compound; symmetry; system; theory; remark; result
orthorhombic Hf1 O2; Pca21; substitutional nitrogen on the oxygen site, on the O site with 3 Hf neighbours at a mean 2.10 Å, net spin 0 μB at charge +3 and 1 μB at charge +2; HISS; it has rearranged away from the named sites; "total mass-weighted distortion ΔQ (+3/+2) 5.35 amu^½ Å; peak atomic displacement for the +3/+2 charge-state pair 0.64 Å"
wurtzite ZnO; -; magnesium-tin pair (Mg_Zn–Sn_Zn), charge +1, spin 1/2, about Cs symmetry, nucleus: Mg with 4 O at 1.94 to 2.02 Å, part of the defect, 3.3 Å from the atom with the most spin; HSE; probably depends on the cell's size; "²⁵Mg quadrupolar coupling constant CQ 7.87 MHz; asymmetry parameter of the electric-field-gradient (EFG) tensor 0.39; net spin within the atom's Voronoi cell 0.006 electrons; Ns↑ − Ns↓ in the atom's PAW sphere 0.001 electrons"
amorphous In-Ga-Zn-O (In:Ga:Zn = 1:4:1); -; O atom (bonded to 3 Ga at 1.82 to 1.88 Å), defect-free, quenched sample 4; LAK on r²SCAN geometries; "such values missed their lab check; a learned potential made the glass"; C_Q (e²qQ/h) of ¹⁷O 4.78 MHz
hydroxylated α-cristobalite SiO2(101) (single silanols, 4.9 OH/nm²); -; "band of the O-H stretch of weakly hydrogen-bonded OH bonded to Si (the higher in wavenumber of 2 such; 2 modes per cell) at the reacting site before the step O-H* + InMe3 → O-InMe2* + CH4, 1.6 nm² cell"; GGA-PBEsol; such values missed their lab check in r2SCAN+rVV10; intensity-weighted average harmonic wavenumber 3588 cm⁻¹
one Cd atom on free-standing pristine monolayer 1T-PtS2; -; at the transition state for passing through; r²SCAN+rVV10; the highest hop lies on one face, not in the crossing; energy cost of deforming the sheet 5.65 eV
shorted FeCAP made of (001)-oriented Pca21 Hf0.5Zr0.5O2 and W(110) electrodes; -; 8 cation planes thick, ordered alloy, bcc W strained to fit the film, abrupt single-domain model, polarization counted from cubic fluorite, with Ru in place of the metal of the electrode's first plane at its top interface, polarized away from the top interface, planes counted from the interface that the polarization points away from; r²SCAN+rVV10; not checked against measurements; "layer-projected DOS at the Fermi energy, cation layer 7 0.0089 per eV per cation; layer-projected DOS at the Fermi energy, cation layer 8 0.22 per eV per cation"
an extra Hf atom in amorphous Ti37Al27C36; -; relaxed from the largest voids, mean over sites; PBEsol on r²SCAN geometries; "not checked against measurements; a learned potential made the glass"; solution energy referenced to bulk Hf -0.36 eV
a regular Ge-Ge bond with added 2 F near the interface of GeO2 on Ge(001); -; 1.1 Å into the Ge from interface 1; TASK; "one site in one model; shallow levels aren't counted"; equilibrium charge state for any Fermi level position in the Ge gap 0.00 e
rutile GeO2; -; substitutional gallium on the germanium site, charge -1; HSE06 (partly with r²SCAN force constants) + T-matrix; "not checked against measurements; the defect's scattering is probably a little low; a charged defect's resonance can depend on the cell's size"; lowest resonant phonon-scattering frequency, sharp or broad, from the scattering phase shifts 9.3 THz
gas-phase abstraction Ni(Me-amd)2 + CH3 → Ni(CH3NC(CH3)NCH2)(Me-amd) + CH4; -; Me-amd: N,N'-dimethylacetamidinate; ωB97X-D3(BJ); -; "ΔS‡ (298 K, 1 bar, doublet path, vs. separated reactants) -128.2 J/(mol K); ΔZPVE from the separated reactants to the doublet TS -2.9 kJ mol⁻¹"
near-interfacial C_i defect in an a-HfO2/a-InGaZn4O7 stack; -; 1.1 Å into the amorphous InGaZn4O7 from interface 2, bonded to 3 O at charge +4, bonded to 1 In + 2 O at charge 0; HSE; "one site in one model; a metastable level; the glass itself may hold the carrier; includes a wider rearrangement of the stack; the defect moves or rebonds away from this site; not converged with the cell's size; this method missed its lab check; includes rebonding"; "Franck–Condon (vertical) transition level from charge 0 to +1, above Ev of a-InGaZn4O7 0.58 eV; relaxation energy after the vertical transition from charge 0 to +1 1.44 eV; mass-weighted distortion ΔQ (+1/0) 24.6 amu^½ Å"
amorphous In-Ga-Zn oxide (In:Ga:Zn = 3:1:1); -; "O atom (bonded to 2 In and 1 Ga; 2.01 Å from the defect) at interstitial H (charge -1; as a hydroxyl; nearest metals Ga at 2.5 Å, In at 2.6 Å, In at 2.7 Å, Zn at 2.8 Å and In at 2.8 Å)"; HSE06 on r²SCAN geometries; "such values missed their lab check; a learned potential made the glass; it may ionize in a larger cell; metals trap two of the electrons, and in HSE06 such forms are almost never as stable as charge +1"; C_Q (e²qQ/h) of ¹⁷O 4.49 MHz
4H-SiC(000-1):H (one H per top C atom) following adsorption of 4.1 HCl per square nanometre; -; 0.98 nm² cell; r²SCAN+rVV10; "a rebuilt layer, which a real surface needn't reach; on the hexagonally stacked one of this polytype's two terraces"; "average Bader charge on added Cl atoms coordinated to 1 Si -0.78 e; d_Cl-Si (avg.), added Cl bound to 1 Si 2.069 Å"
bare anatase TiO2(101); -; "O atom (bonded to H and C, and to Ti of the surface; donating an H bond to O) of intact adsorbed iPrOH, coverage 0.86 per nm²"; HSE06 ΔSCF on r²SCAN+rVV10 geometries; -; "O 1s BE (vs. E_vac of the adsorbate-free surface, one-point calibration to experiment) 538.72 eV; O 1s relative binding energy (substrate line set to zero) 3.07 eV"
HfO2 on Ge(001); -; "Ge atom (bonded to 1 F at 1.78 Å and 3 Ge at 2.45 to 2.46 Å; bonded to the added F; 0.7 Å into the Ge from the interface) at a Ge dangling bond (backed by three Ge) with added F (charge 0; 0.1 Å into the amorphous HfO2 from the interface) in a stack"; HSE; "one small model of the interface; includes a wider rearrangement of the stack; atoms move off their sites"; q_Ge (IAO, ground state) 0.47 e
C-doped Si3Ge (P-4m2, 1.56% of Ge sites substituted, 1.9×10²⁰ cm⁻³); -; ordered alloy, periodic array of neutral dopants, at the undoped r2SCAN lattice, no spin-orbit coupling; TASK on r²SCAN geometries; not checked against measurements; "host-core-aligned shift of the valence band maximum (VBM) with doping -0.005 eV; retained spectral weight at the valence band maximum (VBM) 98 %; atom-projected weight of C at the valence band edge EV 0.3 %; ΔEC on doping (host-core aligned) 0.001 eV; spectral weight PKm(k) of the conduction band edge state 98 %; C character of the CBM 0.6 %"